Computed values

When CF3C(O)CO* → CF3CO* + CO* on Ir(100) is calculated with harmonic transition-state theory on rev-vdW-DF2 (remark: this method missed its lab check on barriers), the log10 of the forward rate constant in s⁻¹ at 200 °C is 12.2, the log10 of the forward rate constant in s⁻¹ at 300 °C is 12.4, the log10 of the forward rate constant in s⁻¹ at 400 °C is 12.6 and the base-10 logarithm of the per-site reverse rate constant in s⁻¹ at 300 °C and unit coverages is -2.5.
We ran harmonic transition-state theory on optB88-vdW//rev-vdW-DF2 on the reaction chd* → cyclo[CH2CHCHCHCHCH]* + H* on Ru(0001) precovered with 7.9 CO per nm² (1.02 nm² cell, chd: 1,3-cyclohexadiene) (remark: the same calculation in rev-vdW-DF2 missed its lab check on clean surfaces' barriers; may be too fast, as any rise to the separated fragments isn't counted) and found that its log10 of the forward rate constant in s⁻¹ at 200 °C is 13.0, its log10 of the forward rate constant in s⁻¹ at 300 °C is 13.1 and its log10 of the forward rate constant in s⁻¹ at 400 °C is 13.1.